Computed values

CuAu(101) on Sc2O3(110) (bixbyite structure) by r²SCAN+rVV10 (remark: this method failed a lab check: a work of adhesion's change between two substrates) -> interfacial work of separation 1.10 J/m^2, work of adhesion (limited to the metal's work of cohesion) 1.10 J/m^2, wetting angle 102 degrees
P42/mnm IrO2(101) on C2/c Ba2ZnO3(001) by r²SCAN+rVV10 -> shortest interfacial contact distance 2.02 angstrom, potential step due to the interface dipole 1.96 eV
V2AlC(0001)/NbRuSb(110) by r²SCAN+rVV10 (remark: this method failed a lab check: work of separation) -> interfacial work of separation 4.43 J/m^2
silver in cobalt at 900 K by r2SCAN meta-GGA -> grain boundary segregation free energy -0.722 eV, segregation energy at the most favorable site -1.227 eV, solute-induced volume change ΔV per solute atom 6.202 Å^3
HfTe2(0001)/ZnSnAs2(110) by r²SCAN+rVV10 (remark: this method failed a lab check: work of separation) -> interfacial work of separation 0.23 J/m^2
SrAg5(0001)/Hf2Te(100) by r²SCAN+rVV10 -> interfacial work of separation 1.65 J/m^2, shortest interfacial contact distance 2.78 angstrom, ΔΦ (film relative to the substrate) 0.08 eV
R-3m TlSbTe2(01-12) on Pnma MoO3(100) by r²SCAN+rVV10 with HSE06 band edges -> valence-band offset (film minus the substrate) 3.20 eV
Ru(11-20)/monolayer InSe junction by r²SCAN+rVV10 (remark: the sheet didn't stay whole) -> energy per unit area to separate the interface into unrelaxed slabs 4.047 J/m^2, interfacial separation d_int 1.623 angstrom, contact work function 4.468 eV, change in E_vac after adding the 2D layer 0.588 eV